Task: estimate the DFT-r2SCAN result for Ba2Mg3InGe4 (P-4m2).
Answer: G 29.8 GPa, elastic modulus (E) 74.0 GPa, Poisson's ratio ν 0.24, theoretical density 4.97 g/cm3, bulk modulus 47.8 GPa and universal anisotropy index A^U 0.11

Task: estimate the r2SCAN+rVV10 result for C8H12ClN3O3S (P2_1).
Answer: average QTAIM atomic volume of C 7.5 Å3, average QTAIM atomic volume of H 4.8 Å3, average QTAIM atomic volume of O 15.4 Å3, average QTAIM atomic volume of N 12.9 Å3, average QTAIM atomic volume of S 25.6 Å3 and average QTAIM atomic volume of Cl 34.6 Å3

Q: What does DFT-r2SCAN give for GaHf2Ge3 (Amm2)?
A: The average Bader charge of Hf is 1.46 e, the average Bader charge of Ga is -0.24 e and the average Bader charge of Ge is -0.89 e.

Q: What does r2SCAN+rVV10 give for Y3BBi (Pm-3m)?
A: The Y 4d partial density of states at the Fermi level per eV per Y atom is 0.73, the B 2p partial density of states at the Fermi level per eV per B atom is 0.15, the Bi 6s partial density of states at the Fermi level per eV per Bi atom is 0.054 and the Bi 6p partial density of states at the Fermi level per eV per Bi atom is 0.032.